Formula & Symmetry & System & Method & Remark & Result \\
\hline
amorphous SiO2 with a monoclinic HfO2(001) overlayer & - & Hf atom (bonded to 6 O at 1.90 to 2.79 Å; 2.4 Å from the defect's centre; 0.9 Å into the monoclinic HfO2 from the interface) at an O vacancy (charge +2; 2.5 Å into the monoclinic HfO2 from the interface) in a stack & PBEsol ΔSCF on HSE06 geometries & atoms' shifts narrowly missed their lab check; one small model of the interface; the frozen core made Hf's shifts 21% too large in test molecules & ΔE_B(Hf 4f) relative to the average inside defect-free monoclinic HfO2 0.67 eV; initial-state contribution to the Hf 4f core-level shift relative to the average line inside defect-free monoclinic HfO2 0.51 eV; total minus initial-state Hf 4f binding-energy shift, both referenced to the average inside monoclinic HfO2 without the defect 0.16 eV \\
monoclinic HfO2 & - & N_O–Cu_i center, charge 0, on the O site with 4 Hf at 2.14 to 2.25 Å, atom: Hf with 6 O at 2.08 to 2.33 Å, 1 N at 2.17 Å and 1 Cu at 2.56 Å, 2.2 Å from the defect & PBEsol ΔSCF on r2SCAN geometries & such values missed their lab check, which had only other elements; the frozen core may make Hf's shifts 10 to 20% too large & Hf 4f binding energy shift with respect to the pristine bulk -0.49 eV \\
ordered Hf0.5Zr0.5O2 & Pc & N_O–Y_Zr center, polar orthorhombic phase, Hf and Zr in alternate (001) planes, charge +2, on the O site with 2 Hf at 2.04 to 2.13 Å and 1 Zr at 2.17 Å, atom: Hf with 6 O at 2.08 to 2.22 Å and 1 N at 2.27 Å, 2.2 Å from the defect & PBEsol ΔSCF on r2SCAN geometries & such values missed their lab check, which had only other elements; the frozen core may make Hf's shifts 10 to 20% too large & Hf 4f binding energy shift with respect to the pristine bulk 0.17 eV \\